Simulation summary

Q: What does GGA-PBE give for SnZrSr2O6 (I4/m) (remark: without LO-TO splitting)?
A: The top zone-centre optical mode is 751 cm-1.